Calculated properties

Formula, Symmetry, System, Method, Result, measured
Gd2HfO5, Cmcm, -, HSE, "phonon mean free path at 50% cumulative lattice thermal conductivity at 300 K (BTE, HSE06) 58.0 nm; relative weight of the four-phonon channel in the scattering of phonons that carry heat, from HSE06-based Boltzmann transport at 300 K 4.8 %", -
Hg2Zn3Se5, Imm2, -, ensemble Monte Carlo (on r²SCAN's valleys corrected by HSE06), (v_peak − v_d(2E_peak))/v_peak for electrons 32 %; peak electron drift velocity 1.78 10⁷ cm/s; electric field to reach 90% of the maximum electron drift velocity 13 kV/cm; MC-simulated electron mobility μ_n along the applied field 1300 cm²/(V s); threshold field E_th for peak electron velocity 18 kV/cm; mean electron velocity over the first 50 nm of travel (E = 100 kV/cm) 4.26 10⁷ cm/s, -
TiNb3N4, Pm-3m, -, r²SCAN+DMFT at 600 K with no U on the anions, DMFT optical spectral weight below 0.5 eV relative to band theory 91 %; DMFT luminous transmittance of a 10 nm thick film 44 %; DMFT solar absorptance of a flat metal surface 13 %; absorption coefficient at a wavelength of 633 nm from dynamical mean-field theory 87.5 per μm; reflectivity at 633 nm (DMFT) 88 %; E_g from paramagnetic DMFT optics 0.0 eV, -
(211)-oriented In4Se5 surface, I4/m, -, r²SCAN, surface energy γ 0.3 J/m², -
In4Al4SnSiTe8, P-4, -, r²SCAN+rVV10, bulk modulus B_0 33 GPa, -
D4-ordered AgSbTe2, -, -, r²SCAN, total magnetic moment per atom 0.0 μ_B/atom, -
CuAlSi2As4, Pc, -, r²SCAN, volume per atom 21 Å³ per atom, -
tetradymite-type Bi2Te2Se, R-3m, temperature: 300, r²SCAN+rVV10, r2SCAN BTE lattice thermal conductivity along c at 300 K 0.71 W/mK, "thermal conductivity = 0.013 W/(cm K) (300 K, lattice part, n-type)"